Relaxed structures from a DFT study of Mn substituting for Ni at the Σ3 (111)[1-10] symmetric tilt grain boundary in fluorite NiSi2

They can include metastable forms and reference structures, such as a clean host or a free molecule. Learned potentials proposed many of the starting structures, and made any amorphous part.

A periodic cell (MnNi69Si140, net moment 2.5 μB), relaxed in r2SCAN with the first 14 atoms held:
210
Lattice="9.5214 -3.2983 0 7.6171 6.5966 0 0 0 32.7343" pbc="T T T"
Si 1.904 0 1.201
Si 5.713 0 1.201
Si 9.521 0 1.201
Si 3.809 3.298 1.201
Si 7.617 3.298 1.201
Si 11.426 3.298 1.201
Si 15.234 3.298 1.201
Si 1.904 0 31.534
Si 5.713 0 31.534
Si 9.521 0 31.534
Si 3.809 3.298 31.534
Si 7.617 3.298 31.534
Si 11.426 3.298 31.534
Si 15.234 3.298 31.534
Ni 3.807 -1.098 2.085
Ni 7.617 -1.098 2.083
Ni 11.426 -1.096 2.085
Ni 5.714 2.199 2.084
Ni 9.521 2.201 2.086
Ni 13.33 2.2 2.083
Ni 7.617 5.499 2.083
Si 9.522 -2.196 2.661
Si 3.809 1.102 2.659
Si 7.618 1.101 2.665
Si 11.426 1.103 2.664
Si 5.713 4.399 2.661
Si 9.521 4.399 2.665
Si 13.33 4.4 2.661
Si 3.803 -1.106 4.316
Si 7.616 -1.105 4.315
Si 11.425 -1.101 4.316
Si 5.714 2.191 4.316
Si 9.52 2.193 4.317
Si 13.328 2.194 4.314
Si 7.615 5.492 4.315
Ni 9.522 -2.203 5.116
Ni 3.808 1.094 5.113
Ni 7.619 1.091 5.125
Ni 11.426 1.099 5.125
Ni 5.712 4.391 5.115
Ni 9.516 4.391 5.125
Ni 13.328 4.393 5.116
Si 1.904 -0.004 5.84
Si 5.71 -0.005 5.84
Si 9.524 -0.007 5.846
Si 3.808 3.291 5.84
Si 7.612 3.29 5.846
Si 11.424 3.297 5.846
Si 15.233 3.293 5.833
Si 9.523 -2.209 7.422
Si 3.806 1.09 7.42
Si 7.62 1.084 7.431
Si 11.427 1.097 7.43
Si 5.708 4.386 7.421
Si 9.511 4.387 7.431
Si 13.326 4.392 7.422
Ni 1.905 -0.009 8.191
Ni 5.71 -0.008 8.191
Ni 9.534 -0.015 8.203
Ni 3.807 3.287 8.19
Ni 7.603 3.28 8.203
Ni 11.422 3.304 8.203
Ni 15.233 3.289 8.18
Si 7.617 -1.108 8.947
Si 13.329 2.189 8.947
Si 7.618 5.488 8.947
Si 3.808 -1.094 8.982
Si 11.439 -1.116 8.982
Si 5.699 2.182 8.982
Si 9.521 2.19 8.953
Si 1.91 -0.01 10.545
Si 5.705 -0.008 10.545
Si 9.538 -0.02 10.548
Si 3.807 3.278 10.545
Si 7.601 3.274 10.549
Si 11.422 3.304 10.548
Si 15.233 3.286 10.526
Ni 7.62 -1.111 11.245
Ni 13.325 2.189 11.244
Ni 7.615 5.48 11.245
Ni 3.807 -1.086 11.305
Ni 11.448 -1.126 11.304
Ni 5.688 2.172 11.305
Ni 9.52 2.186 11.252
Si 9.522 -2.217 12.05
Si 7.619 1.084 12.053
Si 11.426 1.09 12.053
Si 5.706 4.387 12.05
Si 9.517 4.384 12.053
Si 13.333 4.389 12.05
Si 3.807 1.086 12.243
Si 7.62 -1.127 13.675
Si 9.519 2.18 13.694
Si 13.332 2.19 13.674
Si 7.604 5.479 13.675
Si 3.803 -1.12 13.753
Si 11.422 -1.114 13.752
Si 5.715 2.179 13.753
Ni 9.495 -2.216 14.277
Ni 7.641 1.072 14.278
Ni 11.42 1.108 14.278
Ni 5.723 4.401 14.277
Ni 9.498 4.363 14.279
Ni 13.339 4.359 14.277
Mn 3.807 1.083 14.714
Si 1.762 -0.095 15.196
Si 5.85 -0.099 15.195
Si 9.525 -0.015 15.163
Si 13.331 0.146 15.194
Si 7.613 3.278 15.164
Si 11.421 3.287 15.164
Si 15.232 3.283 15.169
Si 1.879 -0.03 17.565
Si 5.736 -0.032 17.564
Si 9.516 -0.015 17.563
Si 13.331 0.01 17.564
Si 7.62 3.285 17.563
Si 11.426 3.276 17.563
Si 15.234 3.281 17.565
Ni 9.524 -2.216 18.444
Ni 3.808 1.081 18.367
Ni 7.614 1.082 18.441
Ni 11.426 1.078 18.44
Ni 5.712 4.376 18.444
Ni 9.523 4.381 18.441
Ni 13.327 4.381 18.444
Si 3.807 -1.113 19.01
Si 7.62 -1.121 19.027
Si 11.43 -1.12 19.009
Si 5.708 2.177 19.009
Si 9.521 2.18 19.013
Si 13.329 2.184 19.028
Si 7.612 5.477 19.028
Si 3.81 1.087 20.627
Si 9.525 -2.214 20.675
Si 7.618 1.085 20.672
Si 11.43 1.089 20.671
Si 5.71 4.385 20.674
Si 9.521 4.388 20.672
Si 13.333 4.39 20.674
Ni 3.809 -1.1 21.456
Ni 7.621 -1.111 21.472
Ni 11.437 -1.116 21.456
Ni 5.705 2.181 21.456
Ni 9.523 2.187 21.464
Ni 13.33 2.19 21.472
Ni 7.617 5.483 21.472
Si 1.907 -0.011 22.193
Si 5.714 -0.011 22.193
Si 9.531 -0.013 22.189
Si 3.81 3.286 22.192
Si 7.614 3.281 22.189
Si 11.425 3.294 22.189
Si 15.236 3.287 22.2
Si 3.809 -1.103 23.77
Si 7.618 -1.109 23.779
Si 11.431 -1.111 23.77
Si 5.709 2.187 23.77
Si 9.522 2.191 23.774
Si 13.331 2.191 23.779
Si 7.617 5.488 23.779
Ni 1.903 -0.009 24.543
Ni 5.713 -0.009 24.543
Ni 9.525 -0.01 24.537
Ni 3.808 3.29 24.543
Ni 7.613 3.286 24.537
Ni 11.424 3.295 24.538
Ni 15.233 3.29 24.548
Si 9.52 -2.207 25.312
Si 3.807 1.091 25.312
Si 7.618 1.089 25.309
Si 11.424 1.094 25.309
Si 5.711 4.388 25.312
Si 9.517 4.388 25.309
Si 13.327 4.39 25.313
Si 1.901 -0.006 26.895
Si 5.709 -0.007 26.895
Si 9.519 -0.007 26.892
Si 3.806 3.292 26.895
Si 7.613 3.291 26.893
Si 11.422 3.293 26.892
Si 15.231 3.292 26.898
Ni 9.519 -2.204 27.619
Ni 3.806 1.094 27.618
Ni 7.615 1.093 27.615
Ni 11.423 1.095 27.615
Ni 5.71 4.391 27.618
Ni 9.517 4.391 27.615
Ni 13.326 4.392 27.619
Si 3.804 -1.106 28.421
Si 7.614 -1.105 28.42
Si 11.423 -1.104 28.421
Si 5.711 2.192 28.42
Si 9.518 2.193 28.42
Si 13.327 2.193 28.42
Si 7.614 5.491 28.42
Si 9.521 -2.197 30.075
Si 3.808 1.101 30.074
Si 7.617 1.101 30.073
Si 11.425 1.102 30.073
Si 5.713 4.399 30.075
Si 9.521 4.399 30.073
Si 13.329 4.4 30.075
Ni 3.808 -1.098 30.651
Ni 7.617 -1.098 30.651
Ni 11.425 -1.097 30.651
Ni 5.713 2.2 30.651
Ni 9.521 2.2 30.651
Ni 13.33 2.2 30.651
Ni 7.617 5.499 30.651

A slab (MnNi69Si140), relaxed in r2SCAN with the first 14 atoms held:
210
Lattice="9.5214 -3.2983 0 7.6171 6.5966 0 0 0 43.03" pbc="T T F"
Si 1.901 0.006 20.323
Si 5.709 0.006 20.323
Si 9.518 0.006 20.323
Si 13.326 0.006 20.323
Si 7.613 3.304 20.323
Si 11.422 3.304 20.323
Si 15.231 3.304 20.323
Si 1.901 0.006 22.709
Si 5.709 0.006 22.709
Si 9.518 0.006 22.709
Si 13.326 0.006 22.709
Si 7.613 3.304 22.709
Si 11.422 3.304 22.709
Si 15.231 3.304 22.709
Si 1.921 0.017 6.49
Si 5.729 0.017 6.49
Si 9.538 0.017 6.49
Si 13.346 0.017 6.49
Si 7.633 3.315 6.49
Si 11.442 3.315 6.49
Si 15.251 3.315 6.49
Ni 9.536 -2.181 7.197
Ni 3.824 1.117 7.197
Ni 7.632 1.117 7.197
Ni 11.441 1.117 7.197
Ni 5.728 4.416 7.197
Ni 9.536 4.416 7.197
Ni 13.345 4.416 7.197
Si 3.824 -1.081 7.888
Si 7.633 -1.081 7.888
Si 11.441 -1.081 7.888
Si 5.728 2.217 7.888
Si 9.537 2.217 7.888
Si 13.345 2.217 7.888
Si 7.633 5.516 7.888
Si 9.534 -2.185 9.477
Si 3.821 1.113 9.477
Si 7.63 1.113 9.477
Si 11.439 1.113 9.477
Si 5.726 4.412 9.477
Si 9.534 4.412 9.477
Si 13.343 4.412 9.477
Ni 3.821 -1.085 10.259
Ni 7.63 -1.085 10.259
Ni 11.438 -1.085 10.259
Ni 5.725 2.213 10.259
Ni 9.534 2.213 10.259
Ni 13.343 2.213 10.259
Ni 7.63 5.511 10.259
Si 1.916 0.013 11.03
Si 5.724 0.014 11.03
Si 9.533 0.013 11.03
Si 13.341 0.014 11.03
Si 7.628 3.312 11.03
Si 11.437 3.312 11.03
Si 15.246 3.312 11.03
Si 3.814 -1.088 12.582
Si 7.623 -1.088 12.582
Si 11.431 -1.088 12.582
Si 5.719 2.21 12.582
Si 9.527 2.21 12.582
Si 13.336 2.21 12.582
Si 7.623 5.508 12.582
Ni 1.91 0.012 13.361
Ni 5.719 0.012 13.361
Ni 9.527 0.012 13.361
Ni 13.336 0.012 13.361
Ni 7.623 3.31 13.361
Ni 11.431 3.31 13.361
Ni 15.24 3.31 13.361
Si 9.526 -2.187 14.131
Si 3.813 1.111 14.131
Si 7.622 1.111 14.131
Si 11.431 1.111 14.131
Si 5.718 4.41 14.131
Si 9.526 4.41 14.131
Si 13.335 4.41 14.131
Si 1.903 0.008 15.706
Si 5.712 0.008 15.706
Si 9.52 0.008 15.706
Si 13.329 0.008 15.706
Si 7.616 3.307 15.706
Si 11.425 3.307 15.706
Si 15.233 3.307 15.706
Ni 9.52 -2.191 16.434
Ni 3.807 1.108 16.434
Ni 7.615 1.108 16.434
Ni 11.424 1.108 16.434
Ni 5.711 4.406 16.434
Ni 9.52 4.406 16.434
Ni 13.328 4.406 16.434
Si 3.807 -1.09 17.224
Si 7.616 -1.09 17.224
Si 11.424 -1.09 17.224
Si 5.711 2.208 17.224
Si 9.52 2.208 17.224
Si 13.329 2.208 17.224
Si 7.616 5.506 17.224
Si 9.518 -2.196 18.884
Si 3.805 1.103 18.884
Si 7.614 1.103 18.884
Si 11.422 1.103 18.884
Si 5.709 4.401 18.884
Si 9.518 4.401 18.884
Si 13.327 4.401 18.884
Ni 3.806 -1.096 19.45
Ni 7.614 -1.096 19.449
Ni 11.423 -1.096 19.449
Ni 5.71 2.203 19.45
Ni 9.518 2.203 19.449
Ni 13.327 2.203 19.449
Ni 7.614 5.501 19.449
Ni 3.808 -1.095 23.585
Ni 7.615 -1.096 23.585
Ni 11.423 -1.097 23.586
Ni 5.709 2.204 23.585
Ni 9.519 2.203 23.586
Ni 13.328 2.203 23.586
Ni 7.615 5.501 23.586
Si 9.519 -2.196 24.15
Si 7.614 1.103 24.146
Si 11.424 1.102 24.147
Si 9.52 4.402 24.146
Si 13.328 4.401 24.149
Si 3.806 1.103 24.152
Si 5.71 4.401 24.15
Si 3.809 -1.086 25.811
Si 7.615 -1.088 25.811
Si 11.424 -1.091 25.811
Si 5.707 2.211 25.811
Si 9.519 2.21 25.812
Si 13.328 2.21 25.812
Si 7.614 5.508 25.812
Ni 9.518 -2.19 26.604
Ni 3.806 1.11 26.608
Ni 7.611 1.111 26.597
Ni 11.424 1.106 26.598
Ni 5.709 4.409 26.605
Ni 9.522 4.411 26.598
Ni 13.329 4.409 26.604
Si 1.903 0.011 27.33
Si 5.711 0.011 27.329
Si 9.518 0.011 27.321
Si 13.329 0.01 27.33
Si 7.618 3.31 27.321
Si 11.425 3.307 27.321
Si 15.233 3.308 27.331
Si 9.521 -2.186 28.908
Si 3.81 1.112 28.911
Si 7.612 1.115 28.9
Si 11.427 1.105 28.901
Si 5.715 4.411 28.908
Si 9.528 4.414 28.901
Si 13.331 4.409 28.907
Ni 1.907 0.015 29.678
Ni 5.713 0.011 29.677
Ni 9.515 0.016 29.66
Ni 13.334 0.01 29.678
Ni 7.626 3.315 29.659
Ni 11.428 3.302 29.659
Ni 15.236 3.311 29.677
Si 3.809 -1.096 30.447
Si 11.421 -1.082 30.448
Si 5.723 2.213 30.448
Si 9.524 2.21 30.448
Si 7.617 -1.086 30.454
Si 13.332 2.208 30.455
Si 7.622 5.509 30.455
Si 1.923 0.022 32.02
Si 5.704 0.018 32.02
Si 9.517 0.014 31.997
Si 3.817 3.295 32.02
Si 7.63 3.319 31.996
Si 11.435 3.301 31.996
Si 15.24 3.311 32.014
Ni 3.812 -1.106 32.751
Ni 7.617 -1.085 32.767
Ni 11.417 -1.075 32.753
Ni 5.737 2.217 32.752
Ni 9.528 2.211 32.761
Ni 13.338 2.205 32.768
Ni 7.628 5.514 32.767
Si 9.529 -2.178 33.568
Si 3.815 1.111 33.6
Si 7.62 1.113 33.569
Si 11.431 1.108 33.57
Si 5.725 4.402 33.568
Si 9.53 4.411 33.569
Si 13.326 4.407 33.569
Si 3.809 -1.078 35.142
Si 7.606 -1.085 35.144
Si 11.442 -1.08 35.142
Si 5.719 2.205 35.141
Si 9.529 2.215 35.132
Si 13.349 2.199 35.144
Si 7.633 5.53 35.144
Ni 9.499 -2.173 35.838
Ni 7.658 1.097 35.842
Ni 11.431 1.152 35.843
Ni 5.745 4.433 35.837
Ni 9.497 4.392 35.841
Ni 13.344 4.381 35.839
Mn 3.816 1.114 35.865
Si 1.938 0.033 36.487
Si 5.689 0.025 36.487
Si 9.559 0.008 36.535
Si 3.821 3.279 36.488
Si 7.605 3.287 36.534
Si 11.421 3.34 36.535
Si 15.242 3.311 36.543
